Computed values

At the r²SCAN level, Ti3Ni2Zn (Fd-3m, No. 227) shows a heat of formation of -0.30 eV/atom.

According to r2SCAN+rVV10, CdIn10GeTe12Se6 (P1, No. 1) has a heat of formation of -0.44 eV/atom.

At the r2SCAN+rVV10 level, NaBaBe3As3 (P4/nmm, No. 129) shows a heat of formation of -0.69 eV/atom.

According to r²SCAN, Ba3MgAu5 (Pmmn, No. 59) has a heat of formation of -0.77 eV/atom.

According to r2SCAN+rVV10, ordered In0.5Ga0.5Sb (Pna21, No. 33) has a heat of formation of -0.19 eV/atom.

At the r²SCAN level, IrO2 (iridium oxide) (P-3m1, No. 164) shows a heat of formation of -0.65 eV/atom. Experimentally, IrO2 (P42/mnm) has a formation enthalpy of -240.16 kJ/mol (298 K).

According to r²SCAN, SnB3O6 (P21/c, No. 14) has a heat of formation of -2.23 eV/atom.

According to r2SCAN+rVV10, CsSmS2 (P63/mmc, No. 194) has a heat of formation of -2.16 eV/atom.